According to r²SCAN+rVV10, C6H12O6Re2S2 (#2) (at 2 GPa) (remark: doubtful) has an average electron effective mass of 5.29 m0.